First-principles data

Nb₄Co₅Bi₅ intermetallic (space group I-4) by DFT-r2SCAN -> Nb-projected ⟨ω_ph⟩ 183 1/cm, Co-projected ⟨ω_ph⟩ 224 1/cm, Bi-projected ⟨ω_ph⟩ 113 1/cm
SrCaZnP2 (space group Cmc21) by DFT-r2SCAN -> electron Fröhlich coupling constant 0.744, polaron binding energy E_pol (electron) 26 meV, polaron-renormalized electron effective mass 0.41 m_0, hole Fröhlich parameter α_h 0.805, hole polaron binding energy 29 meV, effective mass of the hole polaron 0.52 m_0
potassium silver arsenide K₂AgAs (space group Cmcm), conduction-band electrons by HSE06 with spin–orbit coupling -> S at carrier concentration 1e+18 cm⁻³ and T = 900 K -578 μV/K, S at carrier concentration 1e+19 cm⁻³ and T = 900 K -382 μV/K, S at carrier concentration 1e+20 cm⁻³ and T = 900 K -202 μV/K, S at carrier concentration 1e+21 cm⁻³ and T = 900 K -90 μV/K
YZnAsO (space group P4/nmm) by DFT-r2SCAN -> average self-force constant of Y 181 N/m, average self-force constant of Zn 83 N/m, average self-force constant of As 115 N/m, average self-force constant of O 175 N/m
DyAs (space group Fm-3m), holes by r²SCAN with spin–orbit coupling (remark: The undoped crystal's own electrons and holes change the coefficient by 10 μV/K or more up to 10²⁰ per cm³ at 300 K, up to 10²¹ at 600 K and up to 10²¹ at 900 K, and the second set's often at heavier doping and lower temperature too. Those values, of which some even have their sign reversed, hang on the overlap, and on giving electrons and holes the same relaxation time. r2SCAN can close a real gap. In the DFT code and without spin-orbit coupling, HSE06 gives these bands no gap) -> maximum PF/τ at room temperature 0.97 ×10¹⁰ W/(m K² s), maximum PF/τ at 600 K 3.7 ×10¹⁰ W/(m K² s), maximum PF/τ at 900 K 7.4 ×10¹⁰ W/(m K² s)
BaCdPF (space group P4/nmm) by HSE06 with spin–orbit coupling -> undoped a-axis Seebeck coefficient at 900 K -339 μV/K, intrinsic S_cc(900 K) -1075 μV/K
BaS3O9 (space group P21) by DFT-r2SCAN -> NLO coefficient d_powder 0.91 pm/V, maximum SHG coefficient d for parallel pump and harmonic polarizations 1.66 pm/V, Miller's delta 0.304 pm/V
BiGa3(BO3)4 (space group R32), electrons by HSE06 with spin–orbit coupling -> maximum PF/τ at room temperature 13 ×10¹⁰ W/(m K² s), maximum PF/τ at 600 K 17 ×10¹⁰ W/(m K² s), maximum PF/τ at 900 K 19 ×10¹⁰ W/(m K² s)
strontium zirconium oxide SrZrO₃ (space group P4/mbm), Sr(3d5/2) photoemission peak by DFT-HSE06 -> binding energy relative to the valence band maximum 129.95 eV
ordered W₀.₂₅Mo₀.₇₅Te₀.₅S₁.₅ (space group P-6m2) by r²SCAN with spin–orbit coupling (remark: The undoped crystal's own electrons and holes change the coefficient by 10 μV/K or more up to 10²⁰ per cm³ at 300 K, up to 10²⁰ at 600 K and up to 10²¹ at 900 K, and the second set's often at heavier doping and lower temperature too. Those values, of which some even have their sign reversed, hang on the overlap, and on giving electrons and holes the same relaxation time. r2SCAN can close a real gap) -> σ_a/τ (undoped, 300 K) 17 ×10¹⁸ per Ω m s, σ_a/τ (undoped, 600 K) 22 ×10¹⁸ per Ω m s, σ_a/τ (undoped, 900 K) 27 ×10¹⁸ per Ω m s, intrinsic σ/τ along c at room temperature 0.00018 ×10¹⁸ per Ω m s, intrinsic σ/τ along c at 600 K 0.0034 ×10¹⁸ per Ω m s, intrinsic σ/τ along c at 900 K 0.042 ×10¹⁸ per Ω m s
TiRuIrIn (space group F-43m), holes by r²SCAN with spin–orbit coupling (remark: The undoped crystal's own electrons and holes change the coefficient by 10 μV/K or more up to 10²⁰ per cm³ at 300 K, up to 10²⁰ at 600 K and up to 10²⁰ at 900 K, and the second set's often at heavier doping and lower temperature too. Those values, of which some even have their sign reversed, hang on the overlap, and on giving electrons and holes the same relaxation time. HSE06 gives these bands a gap of 0.26 eV) -> maximum PF/τ at room temperature 3.9 ×10¹⁰ W/(m K² s), maximum PF/τ at 600 K 12 ×10¹⁰ W/(m K² s), maximum PF/τ at 900 K 21 ×10¹⁰ W/(m K² s)
orthorhombic Cr2Mo3O12 (space group Pbcn) by r²SCAN+U and HSE06 -> high-frequency relative permittivity 3.59, ionic dielectric constant 3.19, optical refractive index 1.89, linear birefringence 0.042, below-gap reflectance 0.095, electronic polarizability 30.2 Å³ per formula unit